Relaxed structures from a DFT study of these cases:
- bis(1-dimethylamino-2-propoxo)copper adsorbed on a full inhibitor layer of aniline (bound by aniline → C6H6N* + ½ H2; 4.5 per nm²) on bare TiN(100)
- the reaction Cu(dmap)2 → Cu(dmap)* + dmap* (Cu(dmap)2 = bis(1-dimethylamino-2-propoxo)copper) at a full inhibitor layer of aniline (bound by aniline → C6H6N* + ½ H2; 4.5 per nm²) on bare TiN(100)
- the reaction [C6H6N]* + Cu(dmap)2 → dmap* + [C6H6N]Cu(dmap) (Cu(dmap)2 = bis(1-dimethylamino-2-propoxo)copper) at a full inhibitor layer of aniline (bound by aniline → C6H6N* + ½ H2; 4.5 per nm²) on bare TiN(100)
- bis(1-dimethylamino-2-propoxo)copper adsorbed on a full inhibitor layer of aniline (bound by aniline → C6H6N* + ½ H2; 4.5 per nm²), less one molecule per cell, on bare TiN(100)
- the reaction [C6H6N]* + Cu(dmap)2 → dmap* + [C6H6N]Cu(dmap) (Cu(dmap)2 = bis(1-dimethylamino-2-propoxo)copper) at a full inhibitor layer of aniline (bound by aniline → C6H6N* + ½ H2; 4.5 per nm²), less one molecule per cell, on bare TiN(100)
- the reaction Cu(dmap)2 → Cu(dmap)* + dmap* (Cu(dmap)2 = bis(1-dimethylamino-2-propoxo)copper) at a full inhibitor layer of aniline (bound by aniline → C6H6N* + ½ H2; 4.5 per nm²), less one molecule per cell, on bare TiN(100)

They can include metastable forms and reference structures, such as a clean host or a free molecule. Learned potentials proposed many of the starting structures, and made any amorphous part.

A slab (C41H48N87OTi80), relaxed in r2SCAN+rVV10 with the first 80 atoms held:
257
Lattice="13.3585 0 0 0 13.3585 0 0 0 30" pbc="T T F"
N 0 0 6
N 6.679 0 6
Ti 4.676 0.668 6
Ti 11.355 0.668 6
N 2.672 1.336 6
N 9.351 1.336 6
Ti 0.668 2.004 6
Ti 7.347 2.004 6
N 5.343 2.672 6
N 12.023 2.672 6
Ti 3.34 3.34 6
Ti 10.019 3.34 6
N 1.336 4.008 6
N 8.015 4.008 6
Ti 6.011 4.676 6
Ti 12.691 4.676 6
N 4.008 5.343 6
N 10.687 5.343 6
Ti 2.004 6.011 6
Ti 8.683 6.011 6
N 0 6.679 6
N 6.679 6.679 6
Ti 4.676 7.347 6
Ti 11.355 7.347 6
N 2.672 8.015 6
N 9.351 8.015 6
Ti 0.668 8.683 6
Ti 7.347 8.683 6
N 5.343 9.351 6
N 12.023 9.351 6
Ti 3.34 10.019 6
Ti 10.019 10.019 6
N 1.336 10.687 6
N 8.015 10.687 6
Ti 6.011 11.355 6
Ti 12.691 11.355 6
N 4.008 12.023 6
N 10.687 12.023 6
Ti 2.004 12.691 6
Ti 8.683 12.691 6
Ti 0 0 8.112
Ti 6.679 0 8.112
N 4.676 0.668 8.112
N 11.355 0.668 8.112
Ti 2.672 1.336 8.112
Ti 9.351 1.336 8.112
N 0.668 2.004 8.112
N 7.347 2.004 8.112
Ti 5.343 2.672 8.112
Ti 12.023 2.672 8.112
N 3.34 3.34 8.112
N 10.019 3.34 8.112
Ti 1.336 4.008 8.112
Ti 8.015 4.008 8.112
N 6.011 4.676 8.112
N 12.691 4.676 8.112
Ti 4.008 5.343 8.112
Ti 10.687 5.343 8.112
N 2.004 6.011 8.112
N 8.683 6.011 8.112
Ti 0 6.679 8.112
Ti 6.679 6.679 8.112
N 4.676 7.347 8.112
N 11.355 7.347 8.112
Ti 2.672 8.015 8.112
Ti 9.351 8.015 8.112
N 0.668 8.683 8.112
N 7.347 8.683 8.112
Ti 5.343 9.351 8.112
Ti 12.023 9.351 8.112
N 3.34 10.019 8.112
N 10.019 10.019 8.112
Ti 1.336 10.687 8.112
Ti 8.015 10.687 8.112
N 6.011 11.355 8.112
N 12.691 11.355 8.112
Ti 4.008 12.023 8.112
Ti 10.687 12.023 8.112
N 2.004 12.691 8.112
N 8.683 12.691 8.112
N 0.002 0.006 10.233
Ti 4.71 0.658 10.222
Ti 11.357 0.664 10.228
N 2.684 1.333 10.239
N 9.355 1.332 10.239
Ti 0.682 2.039 10.22
Ti 7.356 2.005 10.229
N 5.34 2.679 10.24
N 12.014 2.681 10.235
Ti 3.318 3.361 10.235
Ti 9.99 3.358 10.223
Ti 6.049 4.682 10.229
Ti 12.724 4.69 10.229
Ti 1.966 5.99 10.24
Ti 8.645 6.006 10.222
Ti 4.694 7.32 10.221
Ti 11.375 7.335 10.226
N 9.356 8.009 10.249
Ti 0.671 8.67 10.223
Ti 7.354 8.684 10.226
N 12.015 9.349 10.236
N 5.337 9.357 10.244
Ti 3.306 10.032 10.233
Ti 9.989 10.032 10.22
Ti 12.736 11.332 10.228
Ti 6.054 11.372 10.222
N 4.016 12.021 10.239
N 10.69 12.023 10.242
Ti 1.992 12.677 10.215
Ti 8.639 12.684 10.218
N 6.681 0.008 10.268
N 1.337 4.009 10.266
N 8.017 4.003 10.254
N 4.005 5.341 10.263
N 10.685 5.346 10.251
N 6.676 6.686 10.253
N 13.357 6.682 10.263
N 2.678 8.003 10.25
N 1.339 10.678 10.256
N 8.017 10.683 10.251
Ti 2.679 1.347 12.231
Ti 9.355 1.336 12.23
Ti 5.357 2.664 12.224
Ti 12.008 2.659 12.222
Ti 10.68 5.355 12.242
Ti 2.679 8.024 12.239
Ti 5.351 9.343 12.219
Ti 12.027 9.342 12.223
Ti 4 12.024 12.22
Ti 10.7 12.031 12.225
Ti 0.008 13.347 12.221
N 4.669 0.662 12.339
N 0.674 1.995 12.304
N 7.353 2.008 12.321
N 6.006 4.671 12.322
N 12.665 4.686 12.329
Ti 3.996 5.332 12.286
N 8.687 6.021 12.329
N 11.327 7.349 12.337
N 4.654 7.356 12.3
Ti 9.337 8.031 12.256
N 0.67 8.676 12.297
N 7.348 8.688 12.31
N 10.04 10.028 12.33
N 5.998 11.359 12.324
N 2.009 12.703 12.325
N 8.695 12.704 12.331
N 11.357 0.664 12.378
N 3.354 3.325 12.363
N 10.031 3.335 12.354
N 2.016 5.997 12.369
Ti 6.674 6.668 12.447
N 3.355 10.017 12.379
N 12.693 11.356 12.356
Ti 8.038 3.996 12.544
Ti 13.348 6.687 12.539
Ti 1.324 10.68 12.517
Ti 8.039 10.698 12.485
Ti 6.673 0.011 12.596
Ti 1.297 3.965 12.57
H 12.836 1.658 14.211
O 6.64 0.038 14.416
N 6.491 6.828 14.446
H 9.899 8.801 14.412
N 1.087 3.804 14.531
N 7.985 4.117 14.494
N 13.347 7.025 14.492
N 1.412 10.609 14.517
N 7.966 10.64 14.465
H 2.527 1.334 14.573
H 12.084 10.504 14.554
H 4.951 1.791 14.657
H 9.419 1.846 14.683
H 11.899 4.794 14.664
H 7.56 5.026 14.719
H 0.508 7.871 14.718
H 6.915 7.699 14.756
H 2.383 10.594 14.816
H 7.377 11.388 14.82
H 5.374 4.491 14.891
H 1.492 4.64 14.949
H 3.135 13.057 14.993
C 5.286 6.629 15.075
C 13.099 1.887 15.235
C 4.763 5.329 15.21
C 9.161 8.66 15.201
C 2.791 0.662 15.41
C 8.169 9.65 15.386
C 0.569 2.992 15.515
H 4.907 8.711 15.479
C 12.548 10.609 15.529
H 5.087 12.599 15.459
C 5.831 0.052 15.566
C 9.09 2.268 15.631
C 8.333 3.453 15.638
C 11.949 5.366 15.586
C 12.713 6.548 15.613
C 4.519 7.701 15.582
C 0.594 10.695 15.619
C 5.069 1.397 15.676
H 12.065 0.158 15.943
C 3.582 5.107 15.912
H 10.105 6.894 15.944
H 1.866 0.475 15.953
H 3.268 4.08 16.07
C 9.332 7.63 16.114
C 12.654 1.025 16.224
H 5.679 2.109 16.242
C 3.316 7.473 16.228
N 3.745 1.327 16.256
C 2.844 6.173 16.414
H 10.67 10.578 16.547
H 2.739 8.311 16.611
C 7.382 9.551 16.555
H 7.422 12.377 16.623
H 10.826 3.928 16.696
C 11.364 4.866 16.739
H 6.606 10.291 16.724
C 11.745 10.672 16.658
H 10.053 0.742 16.773
C 9.472 1.654 16.812
C 12.823 7.224 16.846
C 6.675 13.15 16.807
C 0.837 3.224 16.881
C 7.945 3.963 16.897
H 7.349 4.87 16.922
H 1.913 6.021 16.945
H 0.027 8.152 16.888
C 1.139 10.852 16.912
H 2.219 10.932 17.015
H 7.203 0.696 17.101
H 1.411 4.094 17.168
C 8.537 7.548 17.25
C 7.567 8.523 17.464
C 3.693 0.888 17.637
C 12.973 1.249 17.557
H 6.051 12.829 17.642
H 3.887 13.169 17.768
C 0.368 2.378 17.87
C 11.489 5.541 17.948
C 12.304 10.827 17.923
H 2.7 1.098 18.037
C 9.115 2.191 18.044
H 8.688 6.743 17.958
C 12.216 6.728 17.988
C 0.331 10.917 18.035
C 8.336 3.346 18.073
H 4.433 1.441 18.219
H 12.628 0.571 18.328
H 6.935 8.477 18.344
H 11.029 5.141 18.844
H 11.674 10.865 18.802
H 0.598 2.606 18.905
H 12.314 7.279 18.917
H 9.426 1.709 18.963
H 8.035 3.774 19.023
H 0.79 11.039 19.01

A molecule (C11CuH18N2O, net moment 1 μB), relaxed in r2SCAN+rVV10:
33
C11CuH18N2O
N -1.049 -1.417 -1.135
C -0.33 -2.456 -0.611
C 0.037 -3.58 -1.381
C 0.78 -4.608 -0.829
C 1.184 -4.559 0.503
C 0.82 -3.461 1.281
C 0.072 -2.431 0.741
H -1.272 -1.586 -2.109
H -0.269 -3.625 -2.421
H 1.05 -5.459 -1.444
H 1.766 -5.365 0.931
H 1.114 -3.416 2.323
H -0.24 -1.591 1.357
Cu -1.207 0.244 -0.42
O -2.121 1.519 0.515
C -1.434 2.717 0.685
C -1.823 3.38 1.998
C 0.068 2.437 0.653
N 0.37 1.534 -0.482
C 1.659 0.858 -0.314
C 0.336 2.251 -1.764
H -1.674 3.429 -0.131
H -2.896 3.569 2.005
H -1.301 4.329 2.143
H -1.591 2.713 2.832
H 0.681 3.348 0.587
H 0.335 1.899 1.567
H 2.482 1.584 -0.285
H 1.653 0.287 0.613
H 1.818 0.169 -1.143
H 0.507 1.544 -2.574
H -0.637 2.718 -1.899
H 1.114 3.025 -1.794
